Calculated properties

crystal	functional	remark	result
cubic InSb(110) with a tetragonal Ga2AsP(100) [zincblende (110)] overlayer	r²SCAN+rVV10	-	work of separation 0.711 J m-2; shortest distance across the interface 2.57 Å; interface dipole potential 0.354 eV
rhombohedral AlF3(01-12) with a tetragonal SrWO4(101) overlayer	r²SCAN+rVV10	-	work of separation 0.744 J m-2; shortest distance across the interface 1.86 Å; interface dipole potential -3.62 eV
tetragonal CuInSe2(101) with a cubic NaI(110) overlayer	r²SCAN+rVV10	-	work of separation 0.449 J m-2; shortest distance across the interface 2.72 Å; interface dipole potential -1.08 eV
CuZn(110) coating on TiC(001)	r²SCAN+rVV10	-	work of separation 2.05 J m-2; Wad (capped at 2γ_metal) 2.05 J m-2; equilibrium contact angle 74.2 degrees; interfacial distance 2.17 Å
tetragonal LaCuOSe(102) with a tetragonal Bi2OS2(001) overlayer	r²SCAN+rVV10	-	work of separation 0.752 J m-2; shortest distance across the interface 2.65 Å; interface dipole potential 0.357 eV
hexagonal WN(10-10) with a cubic RuAl(110) overlayer	r²SCAN+rVV10	-	work of separation 2.92 J m-2; shortest distance across the interface 1.98 Å; contact potential difference (CPD) -0.289 eV
tetragonal SrTiN2(001) with a hexagonal MoSe2(0001) overlayer	r²SCAN+rVV10	-	work of separation 0.517 J m-2; shortest distance across the interface 3.36 Å; interface dipole potential 1.48 eV
cubic RbMnF3(111) with a tetragonal In(101) overlayer	r²SCAN+rVV10	this method failed a lab check: work of separation	work of separation 0.498 J m-2